Crystal & Symmetry & Case & observed & Functional & Result \\
\hline
La2Ag2ZnHgGa4 & C222 & - & - & MACE-MPA-0 (machine-learned potential) & shear modulus (Hill average) 32.08 GPa; Young's modulus (Hill average) 83.67 GPa; highest zone-centre vibration of the computed cell 213.6 cm⁻¹; energy of mixing from LaAgZnGa2 and LaAgHgGa2 in the I-4m2 structure -1.566 meV/atom; Poisson's ratio (Hill average) 0.304; longitudinal speed of sound in a polycrystal 3.776 km/s \\
monoclinic Rb4SnGe3Sb2Bi2 & Cm, monoclinic & - & - & GGA-PBEsol & shear modulus (Hill average) 14.17 GPa; Young's modulus (Hill average) 35.70 GPa; highest zone-centre vibration of the computed cell 202.0 cm⁻¹; energy of mixing from Rb2Sn2SbBi and Rb2Ge2SbBi in the P3m1 structure 8.820 meV/atom; Poisson's ratio (Hill average) 0.259; longitudinal speed of sound in a polycrystal 2.886 km/s \\
rhombohedral Zn4SSeTe2 & R3m, rhombohedral & - & - & Stillinger-Weber (force field) & shear modulus (Hill average) 34.04 GPa; Young's modulus (Hill average) 90.18 GPa; elastic constant C11 154.3 GPa; elastic constant C12 73.75 GPa; elastic constant C13 53.01 GPa; elastic constant C33 116.8 GPa \\
rhombohedral BaTiO3 & - & under 4 GPa & BaTiO3 (P4mm) at ambient pressure: Young's modulus 110 GPa; BaTiO3 (tetragonal, P4mm) at ambient pressure: shear modulus 67 GPa (polycrystal, 293 K, isotropic average from single-crystal data) & PET-OMAD-S (machine-learned potential) & shear modulus (Hill average) 68.64 GPa; Young's modulus (Hill average) 176.5 GPa; elastic constant C11 288.8 GPa; elastic constant C12 88.12 GPa; elastic constant C13 52.27 GPa; elastic constant C33 275.4 GPa \\
tetragonal Rb2MoCl4Br2 & I4/mmm, tetragonal & - & - & PET-OMat-S (machine-learned potential) & shear modulus (Hill average) 4.33 GPa; Young's modulus (Hill average) 11.32 GPa; elastic constant C11 17.98 GPa; elastic constant C12 5.37 GPa; elastic constant C13 7.55 GPa; elastic constant C33 12.24 GPa \\
tetragonal Hg2CdZnTe4 & I-4, tetragonal & - & - & DFT-LDA & shear modulus (Hill average) 17.11 GPa; Young's modulus (Hill average) 45.91 GPa; elastic constant C11 62.15 GPa; elastic constant C12 41.17 GPa; elastic constant C13 41.25 GPa; elastic constant C33 62.25 GPa \\
TaTi3CN3 & P-6m2 & - & - & SevenNet-0 (machine-learned potential) & shear modulus (Hill average) 44.94 GPa; Young's modulus (Hill average) 126.2 GPa; Poisson's ratio (Hill average) 0.405 \\
hexagonal BaHfAs2 & P6_3/mmc, hexagonal & - & - & PET-OMat-S (machine-learned potential) & shear modulus (Hill average) 36.50 GPa; Young's modulus (Hill average) 91.93 GPa; elastic constant C11 97.81 GPa; elastic constant C12 38.99 GPa; elastic constant C13 46.40 GPa; elastic constant C33 117.6 GPa \\
triclinic Ba4AsP11 & P1, triclinic & - & - & GGA-PBEsol & shear modulus (Hill average) 24.41 GPa; Young's modulus (Hill average) 61.46 GPa; highest zone-centre vibration of the computed cell 456.8 cm⁻¹; energy of mixing from BaP3 and BaAs3 in the P21/c structure 2.006 meV/atom; Poisson's ratio (Hill average) 0.259; longitudinal speed of sound in a polycrystal 4.283 km/s \\
monoclinic SrNbP2O8 & C2/m, monoclinic & - & - & PET-OMat-S (machine-learned potential) & shear modulus (Hill average) 39.09 GPa; Young's modulus (Hill average) 97.73 GPa; Poisson's ratio (Hill average) 0.250; longitudinal speed of sound in a polycrystal 5.717 km/s; transverse speed of sound in a polycrystal 3.300 km/s; elastic Debye temperature 449.6 K \\
trigonal K2NaTa3O9 & P-3m1, trigonal & - & - & MACE-MPA-0+D3(BJ) (machine-learned potential) & shear modulus (Hill average) 111.5 GPa; Young's modulus (Hill average) 278.4 GPa; elastic constant C11 326.9 GPa; elastic constant C12 101.2 GPa; elastic constant C13 127.2 GPa; elastic constant C33 299.6 GPa \\
CsK2Br3 & Immm & - & - & GGA-PBEsol & shear modulus (Hill average) 6.86 GPa; Young's modulus (Hill average) 17.69 GPa; energy relative to the P-3m1 structure 7.94 meV/atom; Poisson's ratio (Hill average) 0.289; longitudinal speed of sound in a polycrystal 2.693 km/s \\